DFT results

* MoNb2Se4S2 in R3m: DFT-HSE06 calculated smallest direct gap 0.34 eV
* CuC2N8·H2O in C2/c: DFT-r2SCAN per-atom electron population of the occupied Cu(3d) states 9.3, normalized first moment of the occupied Cu 3d projected density of states about the VBM -2.06 eV, per-atom electron population of the occupied C(2p) states 2.3, normalized first moment of the occupied C 2p projected density of states about the VBM -5.96 eV, per-atom electron population of the occupied O(2p) states 5.0, normalized first moment of the occupied O 2p projected density of states about the VBM -4.43 eV